Computed values

At the PET-OMAD-S (machine-learned potential) level, a neutral P antisite on the B site (P_{B}) (site 3 of 5) in B5N3P2 (R3m) (40 atoms per supercell, pure elements as reference) shows a defect formation energy of 4.59 eV.
According to r²SCAN+D3(BJ), a neutral In vacancy defect (Vac_{In}) in InTi3 (Fm-3m) (Ti-rich case, periodic cell with 32 atoms) (remark: doubtful: it includes the strain energy of another functional's geometry) has a defect formation energy of 2.47 eV.
According to hybrid DFT (HSE06), a neutral In antisite on the Na site (In_{Na}) (site 1 of 2) in InYNa2I6 (R3) (30 atoms per supercell, pure elements as reference) has a defect formation energy of 1.91 eV.
At the r²SCAN+rVV10 level, a neutral Cl vacancy in a sheet of PdCl2 (36-atom cell, Pd-rich) (remark: doubtful: it includes the strain energy of another functional's geometry) shows a defect formation energy of 1.61 eV.
At the HSE06+D3(BJ) level, a neutral S vacancy defect (Vac_{S}) (site 6 of 7) in Mo2Nb2S7Se (Pm) (24 atoms per supercell, pure elements as reference) (remark: doubtful: it includes the strain energy of another functional's geometry) shows a defect formation energy of 3.59 eV.
According to MS1, a neutral Al vacancy defect (Vac_{Al}) in AlMg3Ba2 (R-3m) (24 atoms per supercell, pure elements as reference) (remark: doubtful: it includes the strain energy of another functional's geometry) has a defect formation energy of 0.83 eV.
According to hybrid DFT (HSE06), neutral interstitial N (N_{i}) in Ti4N (Cmmm) (Ti-rich case, periodic cell with 30 atoms) (remark: doubtful: it includes the strain energy of another functional's geometry) has a defect formation energy of 0.06 eV.
At the DFT-PBEsol level, a neutral O vacancy defect (Vac_{O}) (site 3 of 4) in Zn6CdMgO8 (P3m1) (32 atoms per supercell, pure elements as reference) shows a defect formation energy of 4.40 eV.
According to PET-OMAD-S (machine-learned potential), a neutral Al vacancy in Hf5AlSn2 (C2/c) (32-atom cell, from the pure elements) has a defect formation energy of 2.96 eV.
At the DFT (r2SCAN) level, a neutral interstitial Li atom (Li_{i}) in CsH (P-6m2) (Cs-rich case, periodic cell with 36 atoms) (remark: doubtful) shows a defect formation energy of 1.08 eV.
At the BEEF-vdW level, a neutral Sn antisite on the As site (Sn_{As}) (site 1 of 2) in Sn2AsTe (P-3m1) (36 atoms per supercell, pure elements as reference) (remark: doubtful: it includes the strain energy of another functional's geometry) shows a defect formation energy of 0.39 eV.
According to hybrid DFT (HSE06), a neutral Ti vacancy defect (Vac_{Ti}) in TiSrBaSe4 (P21/m) (28 atoms per supercell, pure elements as reference) (remark: doubtful: it includes the strain energy of another functional's geometry) has a defect formation energy of 5.85 eV.
According to MACE-MPA-0 (machine-learned potential), a neutral Al-on-Ga antisite (site 1 of 3) in Ga3Al4P2As5 (R3m) (56-atom cell, from the pure elements) has a defect formation energy of -0.30 eV.
At the DFT-PBEsol level, a neutral Sr vacancy defect (Vac_{Sr}) (site 1 of 4) in Zr4Sr4O11 (P1) (38 atoms per supercell, pure elements as reference) shows a defect formation energy of 2.28 eV.
According to MACE-MPA-0 (machine-learned potential), a neutral Pb vacancy defect (Vac_{Pb}) in PbMg4P2As2 (P4/mmm) (36 atoms per supercell, pure elements as reference) has a defect formation energy of 1.93 eV.
According to DFT-PBEsol, a neutral P antisite on the Ga site (P_{Ga}) (site 1 of 2) in famatinite-type In0.25Ga0.75P (32 atoms per supercell, pure elements as reference) has a defect formation energy of 2.51 eV.
At the DFT-PBEsol level, a neutral Ir vacancy defect (Vac_{Ir}) (site 1 of 3) in InIr4Sr2Ge3 (P-4m2) (30 atoms per supercell, pure elements as reference) shows a defect formation energy of 1.39 eV.
According to hybrid DFT (HSE06), a neutral Ti antisite on the Al site (Ti_{Al}) (site 1 of 3) in Al3Cu3Ti2 (Pmmm) (32 atoms per supercell, pure elements as reference) (remark: doubtful: it includes the strain energy of another functional's geometry) has a defect formation energy of 1.06 eV.
At the DFT (LDA) level, a neutral Fe vacancy defect (Vac_{Fe}) in FeMg2H6 (Fm-3m) (36 atoms per supercell, pure elements as reference) (remark: doubtful: it includes the strain energy of another functional's geometry) shows a defect formation energy of 6.94 eV.
According to DFT (r2SCAN), a neutral Co vacancy defect (Vac_{Co}) in In5CoHf (P4/mmm) (28 atoms per supercell, pure elements as reference) has a defect formation energy of 0.00 eV.
At the DFT (r2SCAN) level, a neutral Ti vacancy defect (Vac_{Ti}) in Ti2La5O12 (C2/m) (38 atoms per supercell, pure elements as reference) shows a defect formation energy of 16.66 eV.
At the DFT (LDA) level, a neutral O vacancy defect (Vac_{O}) in BiCu6O8 (Fm-3m) (30 atoms per supercell, pure elements as reference) (remark: doubtful: it includes the strain energy of another functional's geometry) shows a defect formation energy of 2.50 eV.
At the DFT (r2SCAN) level, neutral interstitial Al (Al_{i}) in Al3AgTi (R3m) (35 atoms per supercell, pure elements as reference) shows a defect formation energy of 2.58 eV.
According to PET-OMat-S (machine-learned potential), a neutral In vacancy defect (Vac_{In}) (site 2 of 6) in GaIn3Se2S2 (P3m1) (48 atoms per supercell, pure elements as reference) (remark: doubtful: it includes the strain energy of another functional's geometry) has a defect formation energy of 1.72 eV.
According to DFT-PBEsol, a neutral Pd vacancy defect (Vac_{Pd}) in Pd2Ca6Ge (P31m) (27 atoms per supercell, pure elements as reference) has a defect formation energy of 1.29 eV.
At the hybrid DFT (HSE06) level, a neutral Bi-on-I antisite in YbBi2O4I (P4/mmm) (32-atom cell, from the pure elements) (remark: doubtful: it includes the strain energy of another functional's geometry) shows a defect formation energy of 2.51 eV.
According to PET-OMat-S (machine-learned potential), a neutral Au vacancy defect (Vac_{Au}) in AuTi3C (Cmcm) (30 atoms per supercell, pure elements as reference) has a defect formation energy of 2.56 eV.
At the MS0 level, a neutral Te vacancy (site 2 of 4) in InSbSTe2 (P1) (30-atom cell, from the pure elements) (remark: doubtful: it includes the strain energy of another functional's geometry) shows a defect formation energy of 0.90 eV.
At the hybrid DFT (HSE06) level, a neutral Ba vacancy defect (Vac_{Ba}) in Al6PtBa (P4/mmm) (32 atoms per supercell, pure elements as reference) (remark: doubtful: it includes the strain energy of another functional's geometry) shows a defect formation energy of 3.26 eV.
According to DFT (LDA), a neutral C vacancy (site 1 of 4) in Hf2Ti6C5 (Cm) (26-atom cell, from the pure elements) (remark: doubtful: it includes the strain energy of another functional's geometry) has a defect formation energy of 3.29 eV.
At the DFT (LDA) level, a neutral P interstitial in In3Al5PAs7 (Pm) (32-atom cell, from the pure elements) (remark: doubtful: it includes the strain energy of another functional's geometry) shows a defect formation energy of 2.69 eV.
According to hybrid DFT (HSE06), a neutral Mg vacancy defect (Vac_{Mg}) (8-fold site) in Zn3Mg6Sr2 (P31m) (33 atoms per supercell, pure elements as reference) (remark: doubtful: it includes the strain energy of another functional's geometry) has a defect formation energy of 0.62 eV.